When a free-standing 0.8 nm thick (0001) film of MoP [P-6m2] (5 atomic layers, both faces Mo-terminated, with 5.5 F atoms/nm² adsorbed in an ordered layer on the top face) is calculated with RPBE on rescaled r²SCAN geometries (remark: this method missed its lab check on elements' work functions), the average work function of the top and bottom surfaces is 4.20 eV.

When an inhibitor layer of ethanethiol (bound by EtSH → C2H5S* + ½ H2) on bare (110) face of tungsten (surface cell area 1.48 nm², 0.7 molecules nm⁻²) is calculated with r²SCAN+rVV10, the electron work function is 4.30 eV.

When Ru(0001)-(2×2)-O (0.25 ML, hcp sites) after adsorption of 7.9 Cl/nm² (1.01 nm² slab cell) is calculated with RPBE//r²SCAN+rVV10 (remark: r2SCAN+rVV10 missed its lab check on level shifts), the WF is 5.76 eV and the Δφ vs. the unmodified surface is 0.76 eV.

When a suspended 1.48 nm diameter [110]-oriented nanowire of CuAl₂ [I4/mcm] (wire stoichiometry Al₆₈Cu₃₄, 102 atoms in the 1D unit cell) is calculated with PBEsol on rescaled r²SCAN geometries (remark: this method missed its lab check on elements' work functions), the work function Φ is 4.29 eV.

When copper (110) surface, bare before adsorption, with 8.4 × 10¹⁴ N atoms/cm² adsorbed (0.72 nm² slab cell) is calculated with rev-vdW-DF2//r²SCAN+rVV10 (remark: a rebuilt layer, which a real surface needn't reach; r2SCAN+rVV10 missed its lab check on level shifts), the WF is 5.13 eV and the Δφ vs. the unmodified surface is 0.41 eV.

When a free-standing 1.37 nm thick (111) film of Mo [Im-3m] (15 atomic layers) is calculated with DFT-r2SCAN (remark: this method missed its lab check on elements' work functions), the work function Φ is 4.00 eV.

When a suspended 0.48 nm diameter [001]-oriented nanowire of Ni₂Si [Pnma] (wire stoichiometry Ni₈Si₄, 12 atoms in the 1D unit cell) is calculated with DFT-r2SCAN (remark: this method missed its lab check on elements' work functions; magnetic here, unlike the bulk, perhaps spuriously), the work function Φ is 4.68 eV.

We ran RPBE//r²SCAN+rVV10 on initially bare Pd(110), after adsorbing 2.3 Cl per nm² (0.86 nm² cell) (remark: its electronic state is in doubt; r2SCAN+rVV10 missed its lab check on level shifts; r2SCAN+rVV10's magnetism here may be an artefact) and found that its WF is 5.23 eV and its Δφ vs. the unmodified surface is 0.67 eV.

We ran rev-vdW-DF2 on an adlayer of atomic Co on Co/Si-terminated CoSi2(110) (1.21 nm² cell) (remark: lies above a mixture of thinner and denser layers in rev-vdW-DF2) and found that its Φ at 7.4 adsorbates per nm² is 4.59 eV, its average net Bader charge on each adsorbate at 7.4 nm^-2 is -0.30 e, its Φ at 12.4 adsorbates per nm² is 4.64 eV and its average net Bader charge on each adsorbate at 12.4 nm^-2 is -0.21 e.

We ran r²SCAN+rVV10 on coherently strained Al on Zn(0001) (2-monolayer film) and found that its WF is 4.08 eV, its shortest interfacial bond length to substrate Zn is 2.92 angstrom and its magnitude of the topmost atomic layer's Hirshfeld magnetic moment per atom (spin only) is 0.00 Bohr magnetons.

When an adlayer of atomic Si on Si-terminated IrSi(011) (axes b < a < c) (slab cell with a surface area of 1.57 nm²) is calculated with rev-vdW-DF2 (remark: at best metastable in rev-vdW-DF2), the Φ at 15.3 adsorbates per nm² is 4.74 eV, the average net Bader charge on each adsorbate at 15.3 nm^-2 is 0.17 e, the Φ at 17.8 adsorbates per nm² is 4.90 eV and the average net Bader charge on each adsorbate at 17.8 nm^-2 is 0.19 e.

We ran rev-vdW-DF2 on an adlayer of Cp on Al/Co-terminated CoAl(110) (slab cell with a surface area of 1.6 nm²) (remark: a forced packing, past saturation) and found that its Φ at 5.0 adsorbates per nm² is 4.45 eV and its average net Bader charge on each adsorbate at 5.0 nm^-2 is -0.64 e.